Simulation summary

uncovered monoclinic HfO₂ (-111), etch step CHF3(g) → CF2 (near the surface, with no covalent bond to it) + F (on 1 Hf) + H (on 1 O) (CHF3 breaking its C-F bond), periodic surface cell, 1.31 nm² in area; ωB97M-V//r2SCAN+rVV10 (remark: not checked against measurements); pre-reaction adsorption energy, negative for a bound state: -0.76 eV; reaction energy relative to the separated reactants: 0.06 eV
Cu (Fm-3m, no. 225), kink in the [1-10]-oriented step on the (110) surface, vicinal model: unreconstructed (15 17 -3), interkink distance = 7.6 Å, terrace width = 9.5 Å, Cu site average for coordination 9 within 3.03 Å; PBEsol; z − z_bulk (z along the outward normal of the vicinal surface): -0.01 Å; average bond length change relative to bulk: -0.7 %; mean energy of the filled d states (EF set to zero): -2.57 eV
the aqueous cleavage of the Si-Ge bond of Si(GeH3)(OH)2-GeH3 (a cluster model of SiGe) by HF with HCl, 3 further explicit waters, etchant at 1 mol/L, its parts already together, associative path; r2SCAN-D4/SMD//B3LYP-D4 (remark: this method missed its lab check; ωB97M-V's barriers for Ge and SiGe are far above those from measured etch rates); ΔG‡ at 25 °C (maximum rise in G from the reactants or any prior minimum): 69.0 kJ/mol; log10 of the Eyring rate constant per bond (s⁻¹) at 25 °C and 1 M preassociated etchant: 0.7
H₂ on I-precovered Rh(111) (6.0 I/nm²), slab area 1.01 × 10⁻¹⁴ cm² per cell; r2SCAN+rVV10//rev-vdW-DF2 (remark: the same calculation in rev-vdW-DF2 missed its lab check on clean surfaces; the slab's lower magnetic state isn't used); adsorption energy (negative values indicate binding): -0.46 eV
gaseous Se2, name: diselenium; r2SCAN-D4//ωB97X-D3(BJ) (remark: this method's mean absolute error is over its lab check's limit); electron affinity E(optimized neutral) − E(optimized anion): 1.83 eV
reaction CH₃C(O)OOH + GeH(GeH₃)(SiH₃)₂ → CH₃COOH + GeH(GeH₃)(SiH₃)(OSiH₃) in aqueous solution, purely implicit solvation in pure water, undissociated molecules at 1 M; ωB97M-V/C-PCM//B3LYP-D4 (remark: checked against only a few measurements); ΔG at 25 °C: -411.4 kJ/mol
pair of neutral S and Mn atoms in vacuum, lowest electronic state found, relative to the separated-atom limit; scalar-relativistic ωB97M-V (remark: not checked against measurements); interaction energy ΔE_int at 1.8 Å: -1.845 eV
MoO₂Cl₂ on an otherwise clean Ti(0001) surface, adsorbed without dissociation, 0.84/nm²; rev-vdW-DF2 (remark: the program warned about an electronic state; partly dissociated, with a bond stretched by over 18%); shortest Mo-Ti bond length between adsorbate and surface: 2.45 Å
3C-SiC (F-43m), K on Si's site, charge +1, 2 unpaired electrons, no free-carrier scattering, 1e20 defects/cm³; PBEsol (partly with r2SCAN force constants) + T-matrix and Boltzmann transport (remark: the same calculation in r2SCAN missed its lab check on dopants that give free carriers; leaves out scattering by the defect's spin or reorientation); average phonon-defect scattering rate at 2 THz due to the mass difference only: 0.012 ns⁻¹; average phonon-defect scattering rate at 3 THz due to the mass difference only: 0.070 ns⁻¹; average phonon-defect scattering rate at 4 THz due to the mass difference only: 0.27 ns⁻¹; average phonon-defect scattering rate at 6 THz due to the mass difference only: 2.4 ns⁻¹; average phonon-defect scattering rate at 8 THz due to the mass difference only: 16 ns⁻¹; average phonon-defect scattering rate at 12 THz due to the mass difference only: 15 ns⁻¹
the gas-phase dissociative ionization e⁻ + BBr2(SH) → BBr(SH)⁺ + Br + 2 e⁻; ωB97M-V//ωB97X-D3(BJ) (remark: not checked against measurements); thermochemical threshold Eth(0 K): 11.22 eV
a-Al₂O₃ with a surface OH coverage of 7.2 per nm², WCl5 adsorbed on a full inhibitor layer of (dimethylamino)trimethylsilane (bound by SiMe3(NMe2) + H* → SiC3H9* + C2H7N; 2.7 per nm²), less one molecule per cell,, 1.11 nm² of surface per supercell; transition-state theory on rev-vdW-DF2//r2SCAN+rVV10 (remark: not checked against measurements; one patch of a glass that a learned potential made; the slab has a lower form; with estimated vibrations); Arrhenius activation energy of molecular desorption at 400 °C: 1.18 eV; decadic logarithm of the molecular desorption rate constant in s⁻¹ at 250 °C: 6.7; decadic logarithm of the molecular desorption rate constant in s⁻¹ at 400 °C: 9.2; decadic logarithm of the molecular desorption rate constant in s⁻¹ at 550 °C: 10.8
alpha-quartz SiO₂, substitutional Au impurity at the Si site, N↑ − N↓ equivalent to 1 μB at q = -2 and 0 μB at q = -3, higher-lying local minimum at q = -2; DD-r2SCAN (remark: an unsure charge correction; such values missed their lab check); E_rel (q = -2, from the q = -3 geometry): 1.53 eV; E_rel (q = -3, from the q = -2 geometry): 1.64 eV
amorphous multicomponent oxide with In, Ga and Zn cations in a mole ratio of 1:1:2, O atom (bonded to 3 In and 1 Zn; 3.08 Å from the defect) at an O vacancy (charge 0; the missing O was bonded to 1 In and 2 Zn; nearest metals In at 1.8 Å, Zn at 1.8 Å, Zn at 2.2 Å, Zn at 2.8 Å and In at 3.4 Å); LAK on r2SCAN geometries (remark: such values missed their lab check; a learned potential made the glass); ¹⁷O QCC (C_Q): 3.82 MHz
GaN (P63mc) with Te on 1.39% of the N sites (6.1×10²⁰ cm⁻³), periodic array of neutral dopants, at the undoped r2SCAN lattice, no spin-orbit coupling; TASK on r2SCAN geometries (remark: not checked against measurements); number of free electrons per dopant atom: 1
the gas-phase ion-pair formation e⁻ + CH2SiH3 → SiH2CH2⁺ + H⁻ + e⁻, parent molecule: silylmethyl radical; B2GP-PLYP-D3(BJ)//ωB97X-D3(BJ) (remark: not checked against measurements); thermochemical threshold Eth(0 K): 10.44 eV
hexagonal GaN, Al–N defect pair (Al_Ga–Nᵢ), charge state -1; r2SCAN; net atomic charge from Bader analysis for one N atom 0.9 Å from the center of the defect: -1.28 e; net atomic charge from Bader analysis for one N atom 1.5 Å from the center of the defect: -1.24 e; net atomic charge from Bader analysis for one N atom 2.1 Å from the center of the defect: -1.78 e; net atomic charge from Bader analysis for one N atom 2.3 Å from the center of the defect: -1.79 e; net atomic charge from Bader analysis for one Ga atom 2.4 Å from the center of the defect: 1.66 e; net atomic charge from Bader analysis for one Ga atom 2.6 Å from the center of the defect: 1.59 e
initially unpassivated, dimerized silicon (100) in the buckled p(2×2) structure, after adsorbing 1.7 hydrogen atoms per nm², reaction H(g) → H(surface), periodic surface cell, 1.18 nm² in area; r2SCAN+rVV10 (remark: this method missed its lab check on metals); mean energy of reaction for building up this coverage from zero: -3.38 eV
BN (F-43m, no. 216), Be substituting for B at the (111) coherent twin boundary, ortho-twin, in the -1 charge state; r2SCAN (remark: not checked against measurements); dopant segregation energy at the site closest to the fault plane, taken from the side of the polar fault with the lower dopant energy, negative values meaning segregation is favored: -0.045 eV
free-standing Hf₀.₅Zr₀.₅O₂ slab (parent phase: monoclinic P21/c, orientation: (-111), cation layers: 3), 4 H₂O adsorbed on each side of the slab per 44 Å² cell, alternating Hf and Zr cation planes; one-shot HSE06 on r2SCAN+rVV10 orbitals and geometries (remark: this method missed its lab check; some molecules are loosely bound and turn easily; sensitive to the arrangement of H; the k-mesh can miss a band edge); ionization energy from the bulk VBM averaged over both surfaces: 6.29 eV
Cl-covered Ge(111), reaction H2(g) + Cl* → H* + HCl(g) (exchange with a surface group; the two bonds swap partners) at a surface Ge atom, 1.25 nm² cell; transition-state theory on RPBE//r2SCAN+rVV10 (remark: not checked against measurements); log₁₀ of the rate of crossing the barrier from the gas, per free site, in s⁻¹, at p = 1 Torr and T = 300 °C: -15.2; log₁₀ of the rate of crossing the barrier from the gas, per free site, in s⁻¹, at p = 1 Torr and T = 400 °C: -12.3; log₁₀ of the rate of crossing the barrier from the gas, per free site, in s⁻¹, at p = 1 Torr and T = 500 °C: -10.2
pair of neutral Al and I atoms in vacuum, lowest-energy electronic solution found, interaction potential in units of the bare nucleus–nucleus Coulomb energy; scalar-relativistic r2SCAN (remark: not checked against measurements); screening function at r = 0.6 Å: 0.0467; screening function at r = 0.7 Å: 0.0336; screening function at r = 0.8 Å: 0.0237; screening function at r = 0.9 Å: 0.0169; screening function at r = 1 Å: 0.0123; screening function at r = 1.1 Å: 0.00920
bare Ru(0001), ordered monolayer of the thiol C6H6S (R-SH → RS* + ½ H2, R = phenyl); r2SCAN+rVV10 on rev-vdW-DF2 geometries (remark: not checked against measurements; a small difference, which magnifies errors); incremental reaction energy per added molecule (3.17 → 3.97 nm⁻², negative if exothermic): -1.3 eV; incremental reaction energy per added molecule (3.97 → 4.54 nm⁻², negative if exothermic): -2.6 eV
the reaction NH2CH2CH2NH* → NH2CH2CH2N* + H* on Al/Ni-terminated NiAl(110); harmonic transition-state theory on optB88-vdW//rev-vdW-DF2 (remark: the same calculation in rev-vdW-DF2 missed its lab check on barriers); log10 of the forward rate constant in s⁻¹ at 200 °C: 4.4; log10 of the forward rate constant in s⁻¹ at 300 °C: 6.0; log10 of the forward rate constant in s⁻¹ at 400 °C: 7.1; log10(k_rev/s⁻¹) at 300 °C, per site at unit coverages: 3.1
gas-phase diatomic TiO dissociating to Ti + O; CCSD(T)//ωB97X-D3(BJ) (remark: not checked against measurements; some of this molecule's thresholds have a large triples correction; a ground state's spin is unsure); bond dissociation energy D_0: 6.82 eV
amorphous multicomponent oxide with In, Ga and Zn cations in a mole ratio of 5:1:3, In atom (bonded to 5 O; 3.29 Å from the defect) at an O vacancy holding one H (charge +1; as H on metal; the missing O was bonded to 3 In and 1 Zn; nearest metals In at 1.9 Å, In at 2.5 Å, In at 2.5 Å, Zn at 2.6 Å and In at 3.3 Å); r2SCAN (remark: not checked against measurements; a learned potential made the glass; includes a lasting rearrangement of the glass; without the cell's charged background, about 0.2 eV higher per unit of positive charge; with the core hole its sign may differ); ΔEB(In 1s, initial state) with respect to the pristine-film In average: -0.03 eV; ΔEB(In 1s, initial state) with respect to the same site in the defect-free cell: -0.23 eV
coherent, periodic (111) multilayer of perovskite-phase SrTiO₃ and CaHfO₃, 2 and 2 cation planes in turn, stress-free, space group R3, pseudocubic axes a ≤ b ≤ c; PBEsol (remark: the same calculation in PBEsol on the r2SCAN+rVV10 structure missed its lab check); electronic dielectric constant along a: 5.04; b-axis optical permittivity: 5.04; ε∞ (E ∥ c): 5.05
gas-phase dissociative electron attachment e⁻ + InH2Ph → InHPh + H⁻; CCSD(T)//ωB97X-D3(BJ) (remark: not checked against measurements); thermochemical threshold Eth(0 K): 2.34 eV
S_Al substitutional defect at the coincidence-site interface of NiAl(110) and Ta-terminated WC-structured TaN(0001), 1.51 nm² of interface per solute atom, surface cell ratio 13:20, relative rotation 16.1°, residual TaN strain 1.5% / -0.6%; PBEsol (remark: the same calculation in r2SCAN missed its lab check; an idealized interface, with no sites tried inside the TaN; the conductor would break within itself first); free-surface minus interface segregation energy per solute atom (Rice-Wang, negative = embrittling), with the solute on the NiAl fracture surface: 0.28 eV
gaseous TiI2⁺, doublet, cation of: titanium diiodide; ωB97X-D3(BJ); Hirshfeld charge q(Ti): 0.73 e; Hirshfeld partial charge on each iodine atom: 0.13 e; integrated spin density on the Ti atom (Hirshfeld partitioning): 1.09; Hirshfeld spin density on each iodine atom: -0.05
Ir (Fm-3m, no. 225), substrate-free layer, 1.09 nm thick, parallel to the (110) plane, number of atomic layers N = 8; r2SCAN (remark: a lower magnetic state may have been missed; magnetic here, unlike the bulk, perhaps spuriously; functionals differ widely on its moments); largest atomic moment, m_max: 0.31 Bohr magnetons; minimum local magnetic moment (negative if antiparallel to the largest): 0.00 Bohr magnetons; summed site magnetic moments Σm_i per 8-atom cell: 0.98 Bohr magnetons
NH₂/NH₃-terminated AlN(0001) (75%/25% of top-layer Al sites) after N-H* + MoF₆ → N-MoF₅* + HF, H2 adsorbed, 1.00 nm² supercell, gas pressure 10 Pa; transition-state theory on rev-vdW-DF2//r2SCAN+rVV10 (remark: not checked against measurements; the polar slab has an unscreened field; the precursor's own reaction is doubtful; the reference surface relaxed to a lower form); log10 of the fractional coverage of physisorbed or chemisorbed intact molecules in equilibrium with the gas at 250 °C, not counting reactions: -7.9
amorphous Ga-Zn mixed oxide with a molar Ga-to-Zn ratio of 2:1, Ga atom (neighbours O at 1.79, 1.84 and 1.85 Å; H at 1.60 Å; nearest metal Ga at 2.83 Å; 1.6 Å from the defect) at interstitial H (charge -1; as H on metal; nearest metals Ga at 1.6 Å, Zn at 1.8 Å, Ga at 2.9 Å, Ga at 3.2 Å and Zn at 3.2 Å); r2SCAN (remark: such values missed their lab check; a learned potential made the glass; usually not the lowest form at this charge; includes a lasting rearrangement of the glass); C_Q(⁷¹Ga): -9.8 MHz; electric-field-gradient (EFG) asymmetry η: 0.55